Simulation summary

triclinic ordered Na0.5Li0.5BNH5 [No. 2] by r2SCAN meta-GGA -> E above hull 34 meV/atom, cohesive energy 3.43 eV/atom, ρ_calc 1.07 g/cm3
trigonal UCr2O6 [No. 162] by r2SCAN+U -> E above hull 0.0 meV/atom, ρ_calc 7.25 g/cm3; vs measured: UCr2O6 (phase not stated): density = 7.31 g/cm³ (calculated from X-ray cell, powder X-ray diffraction)
spinel ZnIn2O4 [Fd-3m] by r2SCAN meta-GGA -> E above hull 33 meV/atom, cohesive energy 4.28 eV/atom, ρ_calc 6.71 g/cm3
Ge2O3 [R-3] by r2SCAN+rVV10 -> E above hull 105 meV/atom, cohesive energy 4.94 eV/atom, ρ_calc 4.86 g/cm3
artroeite (PbAlO2H2F3) by r2SCAN+rVV10 -> E above hull 0.0 meV/atom, cohesive energy 4.67 eV/atom, ρ_calc 5.58 g/cm3, formation energy E_f calculated with spin–orbit coupling (SOC) -2.426 eV/atom; vs measured: density = 5.47 g/cm³ (artroeite, single crystal, X-ray cell)
monoclinic Sn3In2S7 [No. 11] by r2SCAN meta-GGA -> E above hull 41 meV/atom, cohesive energy 3.50 eV/atom, ρ_calc 4.83 g/cm3, formation energy E_f calculated with spin–orbit coupling (SOC) -0.558 eV/atom
melilite-type Be2La2GeO7 by r2SCAN meta-GGA -> E above hull 0.0 meV/atom, cohesive energy 6.37 eV/atom, ρ_calc 5.45 g/cm3
monoclinic Sr2P2Se6 [No. 14] by r2SCAN+rVV10 -> E above hull 0.0 meV/atom, cohesive energy 3.86 eV/atom, ρ_calc 4.43 g/cm3